Q: What does DFT-PBE give for Cd4ZnHgSSe5 [P1]?
A: The electron effective mass is 0.05 m₀.

Q: What does DFT-PBEsol give for SrHfSi3O9 [P-6c2]?
A: The electron effective mass is 0.49 m₀.

Task: estimate the DFT-PBEsol result for MgCd$_3$SnSiO$_8$ [R3m].
Answer: electron effective mass 0.23 m₀

Q: What does DFT (LDA) give for WMoSTe3 [Pm]?
A: The electron effective mass is 0.60 m₀.

Q: What does DFT-PBE give for a 2D form of WMo$_2$S$_6$ [Cm] (2 monolayers)?
A: The electron effective mass is 0.43 m₀.

Q: What does DFT (LDA) give for a 2D form of CdI2-type magnesium iodide [P$\bar{3}$m1] (1L)?
A: The electron effective mass is 0.79 m₀.

Q: What does DFT-PBE give for YScCl$_6$ [R3] (remark: doubtful)?
A: The electron effective mass is 3.92 m₀.

Q: What does DFT-PBE give for Cd$_3$F$_2$Br$_4$ [I4/mmm]?
A: The electron effective mass is 0.26 m₀.

Task: estimate the PBE+D3(BJ) result for W$_3$MoSe$_6$Te$_2$ [Pm].
Answer: electron effective mass 0.58 m₀

Task: estimate the r2SCAN+D3(BJ) result for a sheet of alpha-ZrNI [Pmmn] (2 layers).
Answer: electron effective mass 0.30 m₀

Task: estimate the PBE+D3(BJ) result for a 2D form of Mo$_2$S$_3$Te [Cm] (1L).
Answer: electron effective mass 0.89 m₀

Task: estimate the LDA+U result for SnGeTi2O8 [P3].
Answer: electron effective mass 1.57 m₀

Task: estimate the PBE+D3(BJ) result for AlBN$_2$ [Pmc2$_1$].
Answer: electron effective mass 0.70 m₀

Q: What does PBE+D3(BJ) give for a 2D form of Bi$_2$TeSe$_2$ [C2/m] (2 monolayers)?
A: The electron effective mass is 0.10 m₀.

Q: What does DFT-PBEsol give for otavite (cadmium carbonate)?
A: The electron effective mass is 0.58 m₀.

Task: estimate the PBE+D3(BJ) result for a 2D form of SnPtS$_4$ [P2/m] (1L).
Answer: electron effective mass 0.52 m₀

Task: estimate the DFT-PBEsol result for Sc$_2$InAl$_3$N$_6$ [P31m].
Answer: electron effective mass 0.34 m₀

Q: What does PBE+D3(BJ) give for beta-PbO [Pbcm]?
A: The electron effective mass is 0.32 m₀.

Q: What does revPBE+D3(BJ) give for a 2D form of Bi$_2$Te$_3$ (bismuth(III) telluride) [R$\bar{3}$m] (1L)?
A: The electron effective mass is 0.10 m₀.

Task: estimate the DFT-PBEsol result for NaLiTa$_2$O$_6$ [R3].
Answer: electron effective mass 0.87 m₀

Task: estimate the DFT-PBE result for Pb2SSe [Cm] (remark: doubtful).
Answer: electron effective mass 0.19 m₀

Task: estimate the WC result for BaSr$_2$Si$_6$N$_2$O$_{12}$ [P$\bar{3}$].
Answer: electron effective mass 0.46 m₀

Task: estimate the DFT-r2SCAN result for a 2D form of monoclinic indium monoselenide [C2/m] (4 monolayers).
Answer: electron effective mass 0.31 m₀

Task: estimate the DFT-r2SCAN result for Ge2BiSbTe5 [Cm] (remark: doubtful: the gap is so narrow that the bands may be inverted).
Answer: electron effective mass 0.13 m₀